{"compound": "Ag6ZrF12", "space_group": "R-3", "system": "(10-11) facet, F termination above AgF", "method": "r2SCAN", "vacuum work function [eV]": 6.21}
{"compound": "Sr5AgGa2", "space_group": "I4/mcm", "system": "(0 0 1) facet, 2 Sr termination above SrGa2", "method": "r2SCAN", "vacuum work function [eV]": 2.67}